Simulation summary

We ran the study of a molecule's splitting in DFT (r2SCAN, on a path from the gas that only a learned potential relaxed) on the (1 0 0) surface plane of OSc3Zr [P4/mmm] (remark: on the ScZr side of (100)) and found that its barrier to splitting gaseous NH3 in r2SCAN is 0.00 eV.